Simulation summary

Compound & Symmetry & System & Method & ε$_{⊥}$ (normal to the (0001) plane) [%] \\
\hline
HfN & P$\bar{6}$2m & -3% biaxial strain parallel to (0001) & r²SCAN & 1.526 \\
ordered In$_{0.75}$Ga$_{0.25}$Se & R3m & -1% biaxial strain parallel to (0001) & HSE06+D3 & 2.121 \\